With r2SCAN+rVV10, we obtain for a short-circuited TiN(111)/Al₀.₆₇Sc₀.₃₃N(0001)/TiN(111) capacitor with a wurtzite film and Ti-terminated electrodes (8 cation planes thick, ordered alloy with zigzag chains of the rarer cation, rock-salt TiN strained to fit the film, abrupt single-domain model, with 1/3 H added for each outermost cation at its top interface, polarized toward the top interface, planes counted from the interface that the polarization points away from) (remark: not checked against measurements; the electrode is strained by up to 5.6%) an out-of-plane polar cation-anion offset in cation plane 1 of 0.62 Å, an out-of-plane polar cation-anion offset in cation plane 2 of 0.52 Å, an out-of-plane polar cation-anion offset in cation plane 3 of 0.52 Å, an out-of-plane polar cation-anion offset in cation plane 4 of 0.53 Å, an out-of-plane polar cation-anion offset in cation plane 5 of 0.53 Å and an out-of-plane polar cation-anion offset in cation plane 6 of 0.53 Å. Calculations on the Pt(111)/Pca2_1-Hf₀.₅Zr₀.₅O₂(111)/Pt(111) junction in short circuit (6 cation planes thick, ordered alloy, fcc Pt strained to fit the film, abrupt single-domain model, polarization counted from cubic fluorite, with 1/2 H added for each outermost cation at its top interface, polarized away from the top interface, planes counted from the interface that the polarization points away from) with r2SCAN+rVV10 (remark: not checked against measurements) yield an out-of-plane polar cation-anion offset in cation plane 1 of 0.13 Å, an out-of-plane polar cation-anion offset in cation plane 2 of 0.18 Å, an out-of-plane polar cation-anion offset in cation plane 3 of 0.18 Å, an out-of-plane polar cation-anion offset in cation plane 4 of 0.18 Å, an out-of-plane polar cation-anion offset in cation plane 5 of 0.18 Å and an out-of-plane polar cation-anion offset in cation plane 6 of 0.24 Å. Calculations on a shorted FeCAP made of (001)-oriented Pca21 ZrO₂ and Mo(110) electrodes (8 cation planes thick, bcc Mo strained to fit the film, abrupt single-domain model, polarization counted from cubic fluorite, with 1/2 O added for each outermost cation at its top interface, polarized away from the top interface, planes counted from the interface that the polarization points away from) with r2SCAN+rVV10 (remark: not checked against measurements) yield an out-of-plane polar cation-anion offset in cation plane 1 of 0.32 Å, an out-of-plane polar cation-anion offset in cation plane 2 of 0.28 Å, an out-of-plane polar cation-anion offset in cation plane 3 of 0.29 Å, an out-of-plane polar cation-anion offset in cation plane 4 of 0.30 Å, an out-of-plane polar cation-anion offset in cation plane 5 of 0.30 Å and an out-of-plane polar cation-anion offset in cation plane 6 of 0.30 Å. Calculations on a shorted capacitor of tetragonal (P4mm) PbTiO3 (001) between Ru(0001) electrodes (11 cation planes thick, ending in TiO2, hcp Ru strained to fit the film, abrupt single-domain model, planes counted from the interface that the polarization points away from) with r2SCAN+rVV10 (remark: not checked against measurements) yield an out-of-plane polar cation-anion offset in cation plane 1 of 0.48 Å, an out-of-plane polar cation-anion offset in cation plane 2 of 0.47 Å, an out-of-plane polar cation-anion offset in cation plane 3 of 0.33 Å, an out-of-plane polar cation-anion offset in cation plane 4 of 0.45 Å, an out-of-plane polar cation-anion offset in cation plane 5 of 0.33 Å and an out-of-plane polar cation-anion offset in cation plane 6 of 0.45 Å. Calculations on a shorted capacitor of wurtzite ZnO (0001) between Hf(0001) electrodes (8 cation planes thick, hcp Hf strained to fit the film, single domain, planes counted from the interface that the polarization points away from) with r2SCAN+rVV10 (remark: not checked against measurements; an interface reacted) yield an out-of-plane polar cation-anion offset in cation plane 1 of 3.21 Å, an out-of-plane polar cation-anion offset in cation plane 2 of 0.62 Å, an out-of-plane polar cation-anion offset in cation plane 3 of 0.63 Å, an out-of-plane polar cation-anion offset in cation plane 4 of 0.63 Å, an out-of-plane polar cation-anion offset in cation plane 5 of 0.63 Å and an out-of-plane polar cation-anion offset in cation plane 6 of 0.63 Å. Calculations on a shorted capacitor of wurtzite ZnO (0001) between W-ended WN(0001) electrodes (8 cation planes thick, NiAs-type WN strained to fit the film, single domain, planes counted from the interface that the polarization points away from) with r2SCAN+rVV10 (remark: not checked against measurements; an interface reacted) yield an out-of-plane polar cation-anion offset in cation plane 1 of 2.28 Å, an out-of-plane polar cation-anion offset in cation plane 2 of 0.60 Å, an out-of-plane polar cation-anion offset in cation plane 3 of 0.60 Å, an out-of-plane polar cation-anion offset in cation plane 4 of 0.59 Å, an out-of-plane polar cation-anion offset in cation plane 5 of 0.59 Å and an out-of-plane polar cation-anion offset in cation plane 6 of 0.58 Å. With r2SCAN+rVV10, we obtain for a shorted capacitor of wurtzite AlN (0001) between Ru(0001) electrodes (8 cation planes thick, hcp Ru strained to fit the film, abrupt single-domain model, with 1 N added for each outermost cation at its top interface, polarized away from the top interface, planes counted from the interface that the polarization points away from) (remark: not checked against measurements) an out-of-plane polar cation-anion offset in cation plane 1 of 0.51 Å, an out-of-plane polar cation-anion offset in cation plane 2 of 0.57 Å, an out-of-plane polar cation-anion offset in cation plane 3 of 0.58 Å, an out-of-plane polar cation-anion offset in cation plane 4 of 0.58 Å, an out-of-plane polar cation-anion offset in cation plane 5 of 0.58 Å and an out-of-plane polar cation-anion offset in cation plane 6 of 0.59 Å. With r2SCAN+rVV10, we obtain for a (001)-oriented ferroelectric PbZr₀.₅Ti₀.₅O₃ film (P4mm) sandwiched between short-circuited TiN(001) electrodes (17 cation planes thick, ending in PbO, ordered alloy, rock-salt TiN strained to fit the film, abrupt single-domain model, planes counted from the interface that the polarization points away from) (remark: not checked against measurements; the electrode is strained by up to 5.5%) an out-of-plane polar cation-anion offset in cation plane 1 of 0.58 Å, an out-of-plane polar cation-anion offset in cation plane 2 of 0.39 Å, an out-of-plane polar cation-anion offset in cation plane 3 of 0.51 Å, an out-of-plane polar cation-anion offset in cation plane 4 of 0.38 Å, an out-of-plane polar cation-anion offset in cation plane 5 of 0.51 Å and an out-of-plane polar cation-anion offset in cation plane 6 of 0.38 Å.